atomic H adsorbed on Al-terminated θ-CuAl2(001) precovered with 6.8 CH3 per nm² (1.46 nm² cell) was studied in rev-vdW-DF2 (remark: this method missed its lab check on clean surfaces; the surface itself rearranges), where its formation energy relative to H₂(g) equals -0.14 eV and its change in adsorbate binding energy from the clean surface (positive = weakened, negative = strengthened) equals -0.05 eV.
Cl_i defect in amorphous In-Ga oxide, cation ratio In:Ga = 2:1 (for E_F at the CB minimum and ½Cl₂ as the reservoir, at the position where Cl settles at charge -1 as chloride, with bond distances to In of 2.54, 2.66 and 2.68 Å) was studied in HISS (remark: a learned potential made the glass; not checked against measurements; one site in one model), where its formation energy at charge -1 equals -1.07 eV.
interstitial Cl in amorphous In-Ga-Zn oxide (In:Ga:Zn = 2:1:1) (at a site where it rests at charge -1 as a chloride ion, with Cl bonded to In at 2.42 Å, Ga at 2.61 Å, Fermi level at the conduction band minimum, against ½Cl2) was studied in HSE06 hybrid DFT (remark: a learned potential made the glass; not checked against measurements; one site in one model), where its formation energy at charge -1 equals -0.81 eV.
hydrogen interstitial near the heterointerface of an amorphous SiO₂ film on amorphous InGaZnO₄ (host a-InGaZnO₄, depth from interface 2: 4.0 Å, bonded neighbors: 1 O at q = +1, 1 Ga at q = -1, Fermi level: VBM of a-InGaZnO₄, reservoir: H₂ molecules) was studied in r2SCAN meta-GGA (remark: one site in one model; its depth differs with its charge; not checked against measurements), where its formation energy of the defect with charge q = +1 equals -2.29 eV.
Within RPBE//rev-vdW-DF2, AlHCp adsorbed on Al-terminated Al3Ti(110) (remark: the same calculation in rev-vdW-DF2 missed its lab check) is found to have a formation energy, ΔE_form, using solid Al, CH₄ gas and H₂ gas as references of 5.98 eV.
Within HISS, an O vacancy near where Al₂O₃ meets the cation-terminated (001) face of In₀.₅Ga₀.₅As (3.3 Å into the amorphous Al2O3 from interface 2, the lower cation-terminated (001) face of In0.5Ga0.5As against Al2O3, at a site bonded to 3 Al, Fermi level at the VBM of In0.5Ga0.5As, against O2 molecules) (remark: one site in one model; not checked against measurements) is found to have a formation energy of the defect with charge q = +1 of 6.45 eV and a formation energy of the defect with charge q = 0 of 7.11 eV.
Within HISS, low-density a-InGaZnO₄ (5.53 g/cm³) with interstitial O (peroxo site, q = 0 geometry: d(O–Zn) = 2.09 Å, d(O–In) = 2.12 Å, d(O′–Zn) = 2.14 Å, d(O′–In) = 2.15 Å, E_F = E_C, vs. ½O₂) (remark: a learned potential made the glass; not checked against measurements, and a related check on crystals missed; one site in one model) is found to have a formation energy at charge 0 of 0.84 eV and a formation energy at charge -2 of -2.97 eV.
Ta(HCl)(NH2)Cl adsorbed on N-terminated ε-TaN(10-11) was studied in r2SCAN+rVV10//rev-vdW-DF2 (remark: the same calculation in rev-vdW-DF2 missed its lab check; some starts fell apart, so it may be short-lived), where its formation energy relative to Ta(s), HCl(g), NH₃(g) and H₂(g) equals -3.87 eV.
Within HSE06 hybrid DFT, a Ga vacancy near the interface of Al2O3 on GaN(0001) (4.2 Å into the GaN from interface 2, the N face, (000-1), of GaN against Al2O3, at a site bonded to 4 N, Fermi level at the VBM of GaN, against α-Ga) (remark: one site in one model; the defect moves or rebonds away from this site; not converged with the cell's size; an unsure charge correction; a hybrid's energy for a metal is a doubtful reference; not checked against measurements) is found to have a formation energy of the defect with charge q = +4 of 4.40 eV.
Within r2SCAN meta-GGA, oxygen interstitial (O_i) in amorphous In₂O₃ (at a site where it rests at charge 0 as a peroxide ion, with O bonded to In at 2.16 Å, In at 2.22 Å, and O bonded to In at 2.11 Å, In at 2.33 Å, In at 2.53 Å, Fermi level at the conduction band minimum, against ½O2) (remark: a learned potential made the glass; not checked against measurements, and a related check on crystals missed; one site in one model) is found to have a formation energy at charge 0 of 0.71 eV and a formation energy at charge -2 of 0.20 eV.
Within r2SCAN+rVV10//rev-vdW-DF2, CH3C(O)NC adsorbed on Ir(111) (remark: the same calculation in rev-vdW-DF2 missed its lab check) is found to have a formation energy referenced to gas-phase CH₄, NH₃, H₂O and H₂ of 3.69 eV.
Within HISS, F_O in amorphous In-Ga oxide (In:Ga = 3:1) (Fermi level at the conduction band edge, reference states ½F₂ and ½O₂, oxygen site with original nearest neighbors Ga (1.85 Å) and In (2.17, 2.31, 2.32 Å)) (remark: a learned potential made the glass; not checked against measurements; one site in one model) is found to have a formation energy at charge +1 of -0.26 eV.
Within HSE06 hybrid DFT, hydrogen interstitial near the heterointerface of an amorphous HfO₂ film on amorphous In₂O₃ (d = 0.9 Å from interface 2 into a-HfO₂, bonding: 1 O (q = +1), 2 In (q = -1), E_F = VBM of a-In₂O₃, reference: molecular H₂) (remark: one site in one model; not converged with the cell's size; not checked against measurements) is found to have a formation energy of the defect with charge q = +1 of -3.58 eV.
the Al(CH₃)₃Br adsorbate on Mo(321) was studied in rev-vdW-DF2 (remark: this method missed its lab check; some starts fell apart, so it may be short-lived), where its formation energy relative to Al(s), HBr(g), CH₄(g) and H₂(g) equals -1.53 eV.
SiH₂OC(CH₃)(CHC(CH₃)(O)) on Cu(111) was studied in RPBE//rev-vdW-DF2 (remark: the same calculation in rev-vdW-DF2 missed its lab check), where its formation energy referenced to gas-phase CH₄, H₂O, SiH₄ and H₂ equals 6.66 eV.
an interstitial O₂ molecule in a-InGaZnO of composition In:Ga:Zn = 1:3:2 (vs. gas-phase O₂, Fermi level set to the CB edge, site by a void, relaxed structure for q = 0: triplet O₂, zero metal coordination on each O) was studied in HISS (remark: a learned potential made the glass; not checked against measurements, and a related check on crystals missed; without dispersion; one site in one model), where its formation energy at charge 0 equals 0.92 eV, its formation energy at charge -1 equals -0.07 eV and its formation energy at charge -2 equals -1.75 eV.
Within DD-PBE0, Cl on O's site in amorphous In-Ga-Zn oxide (In:Ga:Zn = 5:1:6) (mean over sites, Fermi level at the conduction band minimum, against ½Cl2 and ½O2) (remark: a learned potential made the glass; not checked against measurements; some sites trap no further electrons) is found to have a formation energy at charge +1 of 1.65 eV.
Within optB88-vdW//rev-vdW-DF2, atomic B adsorbed on Rh(111) precovered with 23.8 B per nm² (1.01 nm² cell) (remark: the same calculation in rev-vdW-DF2 missed its lab check on clean surfaces; the surface itself rearranges; the layer has a lower arrangement that the search missed) is found to have a ΔE_form (ref. BH₃(g) and H₂(g)) of -1.77 eV and a change in adsorbate binding energy from the clean surface (positive = weakened, negative = strengthened) of -0.63 eV.
Co(CO)₂(NO) on the Co/Si-terminated (100) surface of CoSi was studied in RPBE//rev-vdW-DF2 (remark: the same calculation in rev-vdW-DF2 missed its lab check; some starts fell apart, so it may be short-lived), where its energy of formation from Co(s), CH₄(g), H₂O(g), NH₃(g) and H₂(g) equals 5.08 eV.
SiN(CH₃)₂ on the Si/Ti-terminated (0001) surface of Ti₅Si₃ was studied in r2SCAN+rVV10//rev-vdW-DF2 (remark: the same calculation in rev-vdW-DF2 missed its lab check; run without spin, with rev-vdW-DF2's change with spin added; the program warned about an electronic state), where its formation energy referenced to gas-phase CH₄, NH₃, SiH₄ and H₂ equals 0.33 eV.
oxygen interstitial near the heterointerface of an amorphous Al₂O₃ film on amorphous InGaZnO₄ (2.3 Å into the amorphous Al2O3 from interface 1, bonded to 1 Al + 1 In + 1 O at charge +1, bonded to 2 Al + 1 In at charge -2, Fermi level at the VBM of amorphous InGaZnO4, against O2 molecules) was studied in HSE06 hybrid DFT (remark: one site in one model; includes a wider rearrangement of the stack; the defect moves or rebonds away from this site; not converged with the cell's size; not checked against measurements), where its formation energy of the defect with charge q = -1 equals 2.79 eV.
Ti(N(CH3)2) adsorbed on Si-terminated C54-TiSi2(111) was studied in optB88-vdW//rev-vdW-DF2 (remark: the same calculation in rev-vdW-DF2 missed its lab check), where its formation energy relative to Ti(s), CH₄(g), NH₃(g) and H₂(g) equals 0.19 eV.
Within rev-vdW-DF2, cyclo[CH₂CH₂CH₂CH₂CH]/tetragonal MoSi₂(112) (Si-terminated) (remark: this method missed its lab check) is found to have a ΔE_form (ref. CH₄(g) and H₂(g)) of 2.74 eV.
Within RPBE//rev-vdW-DF2, CH₃CH₂CH₂/CoSi₂(111) (Si-terminated) (remark: the same calculation in rev-vdW-DF2 missed its lab check) is found to have a ΔE_form (ref. CH₄(g) and H₂(g)) of 2.15 eV.